Simulation summary

crystal  space group  case  method  remark  result
(100)-oriented Ag$_7$In$_3$ surface  C2/m  14.6 Å film  HISS  -  theoretical band gap 0.00 eV
(100)-oriented Ni$_5$Al$_3$ surface  Pbam  12.4 Å film  r²SCAN+rVV10  -  density of states within about 0.2 eV of the Fermi level 0.507 states/eV per atom
Fe$_4$Co$_8$Si$_3$Ge  Pm-3m  -  DFT-PBEsol  -  energy of mixing from FeCo2Ge and FeCo2Si in the Fm-3m structure 1.635 meV/atom
Hf$_3$AlN$_2$  P6$_3$/mmc  neutral hafnium on the aluminum site (Hf$_{\mathrm{Al}}$), 48-atom cell, from the pure elements  DFT-PBEsol  -  formation energy 0.66 eV
Y2Ni2Ga  Immm  (100) surface, 4.1 Å film  DFT-PBEsol  -  density of states within about 0.2 eV of the Fermi level 1.046 states/eV per atom
(010)-oriented ScZr$_2$Au$_6$ surface  C2/m  15.3 Å film  DFT-PBEsol  -  density of states within about 0.2 eV of the Fermi level 0.457 states/eV per atom
(11-20)-oriented RbGeO$_6$I surface  P312  10.1 Å film  DFT-PBEsol  -  surface energy 0.82 J/m²
Co4Pt5Zn  P4/mmm  Fe substituting for Pt (site 1 of 3), 5% Fe  DFT-PBEsol  doubtful: differences from other cells or methods may come from unequal k-meshes, smearings or other settings  net spin moment of the cell 38.49 μB
GeSi$_6$  I4$_1$/amd  gallium incorporated on the silicon sublattice (Ga$_{\mathrm{Si}}$) (site 1 of 3), 8.33% Ga  AM05  -  theoretical gap between filled and empty levels 0.000 eV
(11-20)-oriented Fe$_7$Co surface  P-6m2  6.1 Å film  DFT-r2SCAN  doubtful: this method may have relaxed the cell to another structure than the given one  work function 3.75 eV
Ga$_2$Al$_3$P$_4$As  Imm2  -  PET-OMat-S+D3(BJ) (machine-learned potential)  without LO-TO splitting  highest zone-center phonon 468 cm⁻¹
(110)-oriented Pd$_5$Ag$_3$ surface  Fmmm  6.8 Å film  DFT-r2SCAN  doubtful  density of states within about 0.2 eV of the Fermi level 0.796 states/eV per atom
(110)-oriented BaAu$_2$InSn surface  P4/nmm  4.9 Å film  WC  -  work function 3.12 eV
Zr4C2SbAs  P-6m2  Zn substituting for As, 1 in 4  PET-OMAD-S (machine-learned potential)  -  substitution energy 2.23 eV
C15 NbCr$_2$  -  cadmium incorporated on the niobium sublattice (Cd$_{\mathrm{Nb}}$), 1 in 8  rev-vdW-DF2  -  density of states within about 0.4 eV of the Fermi level 0.930 states/eV per atom
MgYAl$_4$  P-3m1  tin incorporated on the magnesium sublattice (Sn$_{\mathrm{Mg}}$), 1 in 6  DFT-HSE06  -  density of states within about 0.4 eV of the Fermi level 0.386 states/eV per atom